Simulation summary

r2SCAN+U+rVV10 run on CrNpCl6 (C2/m, no. 12) finished: effective mass of holes in the [10−1] direction = 0.23 m_0, effective mass of holes in the [101] direction = 12 m_0, m*h,b = 24 m_0